Within DFT-r2SCAN, Na2Cd3SnO6 (C2/m, #12) is found to have a net spin moment of 0.0 μB per atom.

Within DFT-r2SCAN, Al2Cr3N6 (P6_322, #182) is found to have a net spin moment of 0.0 μB per atom.